{"formula": "HF-induced splitting of Si(NH2)3-NHSi(CH3)3 (SiCN model cluster) at its Si–N bond under aqueous conditions", "case": "3 additional explicit H₂O, etchant at 1 mol L⁻¹, associative reaction path", "xc": "ωB97M-V/SMD//B3LYP-D4", "remark": "this method missed its lab check; probably overstates the barrier, as another protonated group would leave first; ωB97M-V's Si-N barriers are far below those from measured etch rates", "electronic part (gas phase) of the Gibbs activation barrier at 25 °C [kJ mol⁻¹]": 37.0, "continuum solvation term of the activation Gibbs energy ΔG‡ at 25 °C [kJ mol⁻¹]": 21.1, "zero-point correction to the Gibbs free energy barrier at 25 °C [kJ mol⁻¹]": -7.5, "ΔH_therm contribution to ΔG‡(25 °C) [kJ mol⁻¹]": -3.9, "−TΔ‡S (25 °C) [kJ mol⁻¹]": 8.0}
{"formula": "aqueous cleavage of the Si-O bond of Si(CH3)3-OSiH3 (a cluster model of a low-k organosilicate) by water (helped by NH4⁺)", "case": "extra explicit H2O: 3, etchant: 1 mol/L, pathway: direct, no adduct", "xc": "ωB97M-V/SMD//B3LYP-D4", "remark": "this method missed its lab check", "electronic part (gas phase) of the Gibbs activation barrier at 25 °C [kJ mol⁻¹]": 17.8, "continuum solvation term of the activation Gibbs energy ΔG‡ at 25 °C [kJ mol⁻¹]": 48.7, "zero-point correction to the Gibbs free energy barrier at 25 °C [kJ mol⁻¹]": 1.0, "ΔH_therm contribution to ΔG‡(25 °C) [kJ mol⁻¹]": -0.5, "−TΔ‡S (25 °C) [kJ mol⁻¹]": 53.0}
{"formula": "aqueous reaction Si(NH2)2(OH)-NHSiH3 + H2F3⁻ (Si–N scission, SiN_x cluster model)", "case": "3 additional explicit H₂O, etchant at 1 mol L⁻¹, associative reaction path", "xc": "ωB97M-V/SMD//B3LYP-D4", "remark": "this method missed its lab check; probably overstates the barrier, as another protonated group would leave first; ωB97M-V's Si-N barriers are far below those from measured etch rates", "electronic part (gas phase) of the Gibbs activation barrier at 25 °C [kJ mol⁻¹]": 80.4, "continuum solvation term of the activation Gibbs energy ΔG‡ at 25 °C [kJ mol⁻¹]": -26.5, "zero-point correction to the Gibbs free energy barrier at 25 °C [kJ mol⁻¹]": -11.3, "ΔH_therm contribution to ΔG‡(25 °C) [kJ mol⁻¹]": -2.0, "−TΔ‡S (25 °C) [kJ mol⁻¹]": 4.9}
{"formula": "hydrolysis of the Si–N bond in the silicon nitride cluster model Si(NH2)(OH)2-N(SiH3)2 by water in aqueous solution", "case": "model with 3 extra explicit waters, reacting associatively in pure water", "xc": "ωB97M-V/SMD//B3LYP-D4", "remark": "this method missed its lab check; ωB97M-V's Si-N barriers are far below those from measured etch rates", "electronic part (gas phase) of the Gibbs activation barrier at 25 °C [kJ mol⁻¹]": 46.7, "continuum solvation term of the activation Gibbs energy ΔG‡ at 25 °C [kJ mol⁻¹]": -29.1, "zero-point correction to the Gibbs free energy barrier at 25 °C [kJ mol⁻¹]": 0.3, "ΔH_therm contribution to ΔG‡(25 °C) [kJ mol⁻¹]": -2.3, "−TΔ‡S (25 °C) [kJ mol⁻¹]": 49.2}
{"formula": "wet-chemical oxidation of the Si-H bond in a SiH(GeH3)F-H cluster representing SiGe by aqueous HO2⁻", "case": "3 more waters included explicitly, 1 mol dm⁻³ etchant, oxidation proceeds stepwise", "xc": "ωB97M-V/SMD//B3LYP-D4", "remark": "this method missed its lab check; probably too high, as this functional overestimates saddles with a long O-O bond", "electronic part (gas phase) of the Gibbs activation barrier at 25 °C [kJ mol⁻¹]": 69.8, "continuum solvation term of the activation Gibbs energy ΔG‡ at 25 °C [kJ mol⁻¹]": 10.2, "zero-point correction to the Gibbs free energy barrier at 25 °C [kJ mol⁻¹]": -7.6, "ΔH_therm contribution to ΔG‡(25 °C) [kJ mol⁻¹]": -1.1, "−TΔ‡S (25 °C) [kJ mol⁻¹]": 3.6}
{"formula": "H2F3⁻ attack on cluster-modeled low-k organosilicate (Si(CH3)3-OSiH3) in water with Si-O bond rupture", "case": "extra explicit H2O: 3, etchant: 1 mol/L, pathway: direct, no adduct", "xc": "ωB97M-V/SMD//B3LYP-D4", "remark": "this method missed its lab check", "electronic part (gas phase) of the Gibbs activation barrier at 25 °C [kJ mol⁻¹]": 4.3, "continuum solvation term of the activation Gibbs energy ΔG‡ at 25 °C [kJ mol⁻¹]": 17.4, "zero-point correction to the Gibbs free energy barrier at 25 °C [kJ mol⁻¹]": 2.4, "ΔH_therm contribution to ΔG‡(25 °C) [kJ mol⁻¹]": 3.9, "−TΔ‡S (25 °C) [kJ mol⁻¹]": 48.0}
{"formula": "water attack on cluster-modeled ZrO2 (Zr(OH)3-OZr(OH)3) with Zr-O bond rupture in aqueous solution", "case": "hydrolysis in pure H₂O, 3 explicit waters in addition to the reactants", "xc": "ωB97M-V/SMD//B3LYP-D4", "remark": "this method missed its lab check; the metal has fewer neighbors than in many solids, so may react far more easily than its film; the metal may hold too few waters; ωB97M-V's barriers on metals are below measured ones; forms with a further bridge, which can be much lower, were left out", "electronic part (gas phase) of the Gibbs activation barrier at 25 °C [kJ mol⁻¹]": 16.6, "continuum solvation term of the activation Gibbs energy ΔG‡ at 25 °C [kJ mol⁻¹]": 32.5, "zero-point correction to the Gibbs free energy barrier at 25 °C [kJ mol⁻¹]": 2.0, "ΔH_therm contribution to ΔG‡(25 °C) [kJ mol⁻¹]": -4.4, "−TΔ‡S (25 °C) [kJ mol⁻¹]": 7.8}
{"formula": "aqueous cleavage of the P-O bond of PO(OH)2-OSi(OH)3 (a cluster model of phosphosilicate glass) by water (helped by H3PO4)", "case": "3 additional explicit H₂O, etchant at 1 mol L⁻¹, associative reaction path", "xc": "ωB97M-V/SMD//B3LYP-D4", "remark": "this method missed its lab check", "electronic part (gas phase) of the Gibbs activation barrier at 25 °C [kJ mol⁻¹]": -95.3, "continuum solvation term of the activation Gibbs energy ΔG‡ at 25 °C [kJ mol⁻¹]": 115.4, "zero-point correction to the Gibbs free energy barrier at 25 °C [kJ mol⁻¹]": 13.2, "ΔH_therm contribution to ΔG‡(25 °C) [kJ mol⁻¹]": -6.9, "−TΔ‡S (25 °C) [kJ mol⁻¹]": 71.0}